Calculated properties

[DFT-r2SCAN] CuAu-I ordered In₀.₅Ga₀.₅As (#115), pair made of a Te-for-As substitution and a Be-for-Ga substitution, In and Ga in alternate (001) planes (the real alloy is mostly random), charge 0 (remark: such values missed their lab check, which had only other elements; one k-point can split like atoms by about 0.3 eV): Ga 2p binding energy shift relative to defect-free bulk in the initial-state approximation (single atom 3.5 Å from the defect centre) = 0.23 eV, ΔEB(In 3d) relative to the perfect crystal (initial state, mean of 2 atoms 3.5 Å from the defect centre) = 0.21 eV, ΔEB(Ga 2p) relative to the perfect crystal (initial state, mean of 2 atoms 4.2 Å from the defect centre) = -0.01 eV, In 3d binding energy shift relative to defect-free bulk in the initial-state approximation (single atom 4.3 Å from the defect centre) = -0.03 eV, ΔEB(In 3d) relative to the perfect crystal (initial state, mean of 2 atoms 5.0 Å from the defect centre) = -0.08 eV, Ga 2p binding energy shift relative to defect-free bulk in the initial-state approximation (single atom 5.1 Å from the defect centre) = -0.09 eV
[DFT-r2SCAN] wurtzite GaN, Rh at an interstitial site, charge +3 (remark: such values missed their lab check, which had only other elements): ΔEB(Ga 2p) relative to the perfect crystal (initial state, mean of 3 atoms 2.3 Å from the defect centre) = 2.07 eV, ΔEB(Ga 2p) relative to the perfect crystal (initial state, mean of 2 atoms 2.7 Å from the defect centre) = 1.35 eV, Ga 2p binding energy shift relative to defect-free bulk in the initial-state approximation (single atom 2.8 Å from the defect centre) = 1.35 eV, ΔEB(Ga 2p) relative to the perfect crystal (initial state, mean of 3 atoms 3.8 Å from the defect centre) = 1.10 eV
[DFT-r2SCAN] β-Ga₂O₃, pair made of an O-site vacancy and a Be-for-Ga substitution, charge -1, on the O site with 3 Ga at 1.84 to 1.94 Å and the Ga site with 6 O at 1.94 to 2.07 Å (remark: such values missed their lab check, which had only other elements): ΔEB(Ga 2p) relative to the perfect crystal (initial state, mean of 2 atoms 2.5 Å from the defect centre) = -0.37 eV, Ga 2p binding energy shift relative to defect-free bulk in the initial-state approximation (single atom 3.5 Å from the defect centre) = -0.47 eV, Ga 2p binding energy shift relative to defect-free bulk in the initial-state approximation (single atom 3.6 Å from the defect centre) = -0.47 eV, Ga 2p binding energy shift relative to defect-free bulk in the initial-state approximation (single atom 4.0 Å from the defect centre) = -0.17 eV